Computed values

## am-InGaZnO4, In atom (bonded to 5 O; to 6 O without the defect; 2.10 Å from the defect) at an O vacancy (charge +2; the missing O was bonded to 3 In and 1 Zn; nearest metals In at 2.1 Å, Zn at 2.2 Å, In at 2.4 Å, In at 2.9 Å and Ga at 3.0 Å)
r²SCAN results
remark: not checked against measurements; a learned potential made the glass; without the cell's charged background, about 0.2 eV higher per unit of positive charge; with the core hole its sign may differ
initial-state chemical shift of the In 1s binding energy from its mean in the defect-free film: 0.29 eV
In 1s binding energy shift without final-state effects, relative to the same atom in the absence of the defect: 0.38 eV